Computed values

KCuO (#139) | r²SCAN+rVV10 | E_form -1.10 eV atom⁻¹
Rh₅Ir₃AuBe (#99) | r²SCAN | mean atomic volume 13.6 Å^3/atom